crystal & space group & case & theory & remark & result \\
\hline
orthorhombic BaIrRhB2 & No. 22 & - & r2SCAN & - & volume per atom 18 Å3/atom \\
monoclinic TlNaTeBr4Cl2 & No. 5 & - & HSE12 & without LO-TO splitting & highest phonon wavenumber at q = 0 (without LO–TO splitting) 253 cm^-1 \\
orthorhombic TiSnO4 & No. 65 & - & PBEsol & - & lowest zone-centre optic mode frequency (negative when imaginary) -105.4 cm^-1 \\
Cu2GaBS4 & I-4 & +4.5% uniaxial strain along [100], other dimensions held & PBEsol & without LO-TO splitting & highest phonon wavenumber at q = 0 (without LO–TO splitting) 581 cm^-1 \\